Simulation summary

[r2SCAN+rVV10] glassy B0.68N0.05H0.27 (1.439 g/cm3) (remark: a learned potential made the glass): phonon heat capacity C_v(500 K) in the harmonic approximation = 1.96 J g⁻¹ K⁻¹, phonon heat capacity C_v(600 K) in the harmonic approximation = 2.16 J g⁻¹ K⁻¹
[r2SCAN+rVV10] glassy ZrO2-Al2O3 (molar ratio 82.4:17.6) (remark: a learned potential made the glass): phonon heat capacity C_v(500 K) in the harmonic approximation = 0.615 J g⁻¹ K⁻¹, phonon heat capacity C_v(600 K) in the harmonic approximation = 0.638 J g⁻¹ K⁻¹
[r2SCAN+rVV10] glassy Ge43Te38Ag19 (remark: a learned potential made the glass): phonon heat capacity C_v(500 K) in the harmonic approximation = 0.246 J g⁻¹ K⁻¹, phonon heat capacity C_v(600 K) in the harmonic approximation = 0.247 J g⁻¹ K⁻¹
[r2SCAN+rVV10] glassy In2O3-Al2O3-SnO2 (molar ratio 40.7:22:37.4) (remark: a learned potential made the glass): phonon heat capacity C_v(100 K) in the harmonic approximation = 0.169 J g⁻¹ K⁻¹, phonon heat capacity C_v(150 K) in the harmonic approximation = 0.254 J g⁻¹ K⁻¹, phonon heat capacity C_v(200 K) in the harmonic approximation = 0.322 J g⁻¹ K⁻¹, phonon heat capacity C_v(250 K) in the harmonic approximation = 0.373 J g⁻¹ K⁻¹, phonon heat capacity C_v(300 K) in the harmonic approximation = 0.412 J g⁻¹ K⁻¹, phonon heat capacity C_v(400 K) in the harmonic approximation = 0.462 J g⁻¹ K⁻¹
[r2SCAN+rVV10] glassy Al0.6Si0.4O1.09N0.4 (remark: a learned potential made the glass): phonon heat capacity C_v(500 K) in the harmonic approximation = 0.992 J g⁻¹ K⁻¹, phonon heat capacity C_v(600 K) in the harmonic approximation = 1.05 J g⁻¹ K⁻¹
[r2SCAN+rVV10] glassy Si0.82Al0.18O0.47N0.96 (remark: a learned potential made the glass): phonon heat capacity C_v(500 K) in the harmonic approximation = 0.966 J g⁻¹ K⁻¹, phonon heat capacity C_v(600 K) in the harmonic approximation = 1.03 J g⁻¹ K⁻¹
[r2SCAN+rVV10] glassy MgO-doped Al2O3 (24.6 mol% MgO) (remark: a learned potential made the glass): phonon heat capacity C_v(500 K) in the harmonic approximation = 1.02 J g⁻¹ K⁻¹, phonon heat capacity C_v(600 K) in the harmonic approximation = 1.08 J g⁻¹ K⁻¹
[r2SCAN+rVV10] amorphous Ge15As10Te46Se29 (remark: a learned potential made the glass): phonon heat capacity C_v(100 K) in the harmonic approximation = 0.188 J g⁻¹ K⁻¹, phonon heat capacity C_v(150 K) in the harmonic approximation = 0.216 J g⁻¹ K⁻¹, phonon heat capacity C_v(200 K) in the harmonic approximation = 0.229 J g⁻¹ K⁻¹, phonon heat capacity C_v(250 K) in the harmonic approximation = 0.236 J g⁻¹ K⁻¹, phonon heat capacity C_v(300 K) in the harmonic approximation = 0.240 J g⁻¹ K⁻¹, phonon heat capacity C_v(400 K) in the harmonic approximation = 0.244 J g⁻¹ K⁻¹
[r2SCAN+rVV10] glassy Sc2O3-doped ZrO2 (3.1 mol% Sc2O3) (remark: a learned potential made the glass): phonon heat capacity C_v(500 K) in the harmonic approximation = 0.553 J g⁻¹ K⁻¹, phonon heat capacity C_v(600 K) in the harmonic approximation = 0.571 J g⁻¹ K⁻¹
[DFT (r2SCAN)] amorphous Ti50Al50 (remark: a learned potential made the glass; some cells are partly ordered): phonon heat capacity C_v(100 K) in the harmonic approximation = 0.301 J g⁻¹ K⁻¹, phonon heat capacity C_v(150 K) in the harmonic approximation = 0.440 J g⁻¹ K⁻¹, phonon heat capacity C_v(200 K) in the harmonic approximation = 0.518 J g⁻¹ K⁻¹, phonon heat capacity C_v(250 K) in the harmonic approximation = 0.564 J g⁻¹ K⁻¹, phonon heat capacity C_v(300 K) in the harmonic approximation = 0.592 J g⁻¹ K⁻¹, phonon heat capacity C_v(400 K) in the harmonic approximation = 0.623 J g⁻¹ K⁻¹
[r2SCAN+rVV10] glassy In2O3-ZnO-WO3 (molar ratio 47.1:33.8:19.1) (remark: a learned potential made the glass): phonon heat capacity C_v(100 K) in the harmonic approximation = 0.172 J g⁻¹ K⁻¹, phonon heat capacity C_v(150 K) in the harmonic approximation = 0.244 J g⁻¹ K⁻¹, phonon heat capacity C_v(200 K) in the harmonic approximation = 0.299 J g⁻¹ K⁻¹, phonon heat capacity C_v(250 K) in the harmonic approximation = 0.338 J g⁻¹ K⁻¹, phonon heat capacity C_v(300 K) in the harmonic approximation = 0.367 J g⁻¹ K⁻¹, phonon heat capacity C_v(400 K) in the harmonic approximation = 0.403 J g⁻¹ K⁻¹
[r2SCAN+rVV10] amorphous C56B44 at 2.977 g/cm³ (remark: a learned potential made the glass; the glass is under strong stress): phonon heat capacity C_v(500 K) in the harmonic approximation = 1.42 J g⁻¹ K⁻¹, phonon heat capacity C_v(600 K) in the harmonic approximation = 1.59 J g⁻¹ K⁻¹